DFT results

According to hybrid DFT (HSE06), the LaRh2B2N (100) surface in I4/mmm, no. 139 (3.9 Å thick layer) has a calculated lowest direct band-gap energy E_dir of 0.430 eV.
Experimentally, ZnSe (F-43m) has a band gap of 2.7 eV (p-type). According to HSE12s, ZnSe in Pmmn, no. 59 has a calculated lowest direct band-gap energy E_dir of 2.585 eV.
At the DFT-LDA level, the Sr2HfTe4 (100) surface in Pbam, no. 55 (8.2 Å thick layer) shows a calculated lowest direct band-gap energy E_dir of 0.943 eV.
According to HSE06+D3(BJ), a two-dimensional structure of W2Mo3S9Se in Cm, no. 8 (1-layer) has a calculated lowest direct band-gap energy E_dir of 2.167 eV and a hole effective mass mh* harmonically averaged over directions of 0.438 m0.
According to hybrid DFT (HSE06), the Al2BAs3 (010) surface in Imm2, no. 44 (22.8 Å thick layer) has a calculated lowest direct band-gap energy E_dir of 1.500 eV.
According to DFT (r2SCAN), the (100) surface of GaAl4N5 in I-4 (10.4 Å film) has a calculated lowest direct band-gap energy E_dir of 1.167 eV.
At the HISS level, HgZn4SeTe4 in Cm, no. 8 shows a calculated lowest direct band-gap energy E_dir of 1.679 eV.
According to HSEsol, the (010) surface of Hg2ZnS3 in Cmc21 (10.5 Å film) has a calculated lowest direct band-gap energy E_dir of 1.715 eV.
According to HSE06+D3, BaSeS in Cmcm has a calculated lowest direct band-gap energy E_dir of 2.124 eV.
According to hybrid DFT (HSE06), the Zn5Se2Te3 (100) surface in Imm2, no. 44 (6.3 Å thick layer) has a calculated lowest direct band-gap energy E_dir of 2.710 eV.
At the HSEsol level, the AgHg2InS4 (010) surface in Cm, no. 8 (10.3 Å thick layer) shows a calculated lowest direct band-gap energy E_dir of 1.713 eV.
According to hybrid DFT (HSE06), the La2SbTe3 (100) surface in P4/nmm, no. 129 (8.8 Å thick layer) has a calculated lowest direct band-gap energy E_dir of 0.630 eV.
According to hybrid DFT (HSE06), the (010) surface of Na3Sr2CaSb2Bi in Amm2 (7.0 Å film) has a calculated lowest direct band-gap energy E_dir of 0.648 eV.
According to DFT (PBEsol), the BaCF (010) surface in C2/m, no. 12 (4.3 Å thick layer) has a calculated lowest direct band-gap energy E_dir of 3.099 eV.
According to HISS, a two-dimensional structure of In2GaTeSe2 in Cm, no. 8 (1-layer) has a calculated lowest direct band-gap energy E_dir of 2.509 eV.
At the DFT (r2SCAN) level, a thin film exposing the (001) face of KNaZnSe2 (≈8-Å-thick layer with the outermost Se substituted by O, indices in the ordered crystal's lattice basis) shows a calculated lowest direct band-gap energy E_dir of 2.339 eV.
According to HSE06+D3, ScOI in C2/m, no. 12 has a calculated lowest direct band-gap energy E_dir of 3.342 eV.
According to HSE12, the InAl2BAs4 (11-20) surface in R3m, no. 160 (5.9 Å thick layer) has a calculated lowest direct band-gap energy E_dir of 0.712 eV.
At the DFT-LDA level, Cs2PtF6 in P-3m1, no. 164 shows a calculated lowest direct band-gap energy E_dir of 2.620 eV.
At the hybrid DFT (HSE06) level, the LiSrAs (010) surface in Pnma, no. 62 (11.2 Å thick layer) shows a calculated lowest direct band-gap energy E_dir of 1.537 eV.
At the HISS level, a two-dimensional structure of ZrS2 in R-3m, no. 166 (3 layers thick) shows a calculated lowest direct band-gap energy E_dir of 3.058 eV.
According to HISS+SOC, the (110) surface of Cs2TiF6 in Fm-3m (12.7 Å film) has a calculated lowest direct band-gap energy E_dir of 8.139 eV.
At the hybrid DFT (HSE06) level, Sc2Te3 in C2/m, no. 12 shows a calculated lowest direct band-gap energy E_dir of 1.572 eV.
According to HISS, a thin film exposing the (110) face of PbSbO2I (≈11-Å-thick layer with the outermost I substituted by Cl, indices in the ordered crystal's lattice basis) has a calculated lowest direct band-gap energy E_dir of 3.720 eV.